We ran r2SCAN on MnGaIn in Amm2 (remark: doubtful) and found that its bulk modulus is 53 GPa.